Simulation summary

When V-phase Sc₂AlSi₂ is calculated with r²SCAN, from the optical spectrum, the plasma energy of the free electrons is 3.36 eV. When MnNiP in Pnma is calculated with r²SCAN, from the optical spectrum, the plasma energy of the free electrons is 3.05 eV. When Zr₈N₅ in P4̄m2 is calculated with r²SCAN, from the optical spectrum, the plasma energy of the free electrons is 3.18 eV. We ran r²SCAN, from the optical spectrum on Zr2FeGe2 in C2/m and found that its plasma energy of the free electrons is 2.01 eV. We ran r²SCAN, from the optical spectrum on Y₃BCl₃ in I4₁32 and found that its plasma energy of the free electrons is 1.99 eV. We ran r²SCAN+rVV10, from the optical spectrum on Ag₂Te₃ in Fdd2 and found that its plasma energy of the free electrons is 2.87 eV. When BaIn₂Al₂ in I4/mmm is calculated with r²SCAN, from the optical spectrum, the plasma energy of the free electrons is 4.07 eV. When Fe₃Co₄Si in R3̄m is calculated with r²SCAN, from the optical spectrum, the plasma energy of the free electrons is 5.70 eV. We ran r²SCAN+rVV10, from the optical spectrum on La2Y2O in P4/mmm and found that its plasma energy of the free electrons is 3.88 eV. We ran PBEsol, from the optical spectrum on Hf₄TiN₄ in I4/m (wavelength: 633, thickness: 10) and found that its plasma energy of the free electrons is 3.68 eV. When AgMg3Se4 in I-42m is calculated with r²SCAN+rVV10, from the optical spectrum, the plasma energy of the free electrons is 1.92 eV. When Ta3WSe2S6 in Imm2 is calculated with r²SCAN, from the optical spectrum, the plasma energy of the free electrons is 2.48 eV. We ran r²SCAN, from the optical spectrum on tetragonal Mo₅Si₃ and found that its plasma energy of the free electrons is 3.42 eV. We ran r²SCAN, from the optical spectrum on Y₆CoBi₂ in P6̄2m and found that its plasma energy of the free electrons is 1.89 eV. We ran r²SCAN, from the optical spectrum on α-Sr₂VO₄ and found that its plasma energy of the free electrons is 2.23 eV. We ran r²SCAN, from the optical spectrum on L21 Ru₂FeSi and found that its plasma energy of the free electrons is 4.65 eV.